Calculated properties

Q: What does r2SCAN+rVV10 give for a gain peak (mostly the antisymmetric C-H stretch of CH3 bonded to N; the 2nd highest in wavenumber of 3 such) in the infrared difference spectrum (after less before, reacting groups only, field normal to the surface, 20 cm-1 line width) of the step O-H* + HfCp(NMe2)3 → O-Hf(NMe2)3* + CpH on α-cristobalite SiO2(101) with a single-silanol density of 4.9 nm⁻² (1.6 nm² cell) (remark: such values missed their lab check in r2SCAN+rVV10; the product may have lower forms)?
A: The harmonic frequency is 2997 cm-1.

Q: What does rev-vdW-DF2 give for the band of the O-H stretch of hydrogen-bonded OH bonded to two Hf (the lower in wavenumber of 2 such; one mode per cell) at the reacting site after the step O-H* + MoOCl4 → O-MoOCl3* + HCl on hydroxylated (-111) surface of monoclinic HfO2 with 2.3 terminal OH/nm² and 2.3 bridging OH/nm² (1.3 nm² cell) (remark: such values missed their lab check in r2SCAN+rVV10; other bonds also changed, which the equation doesn't show; the product may have lower forms)?
A: The harmonic frequency is 3229 cm-1.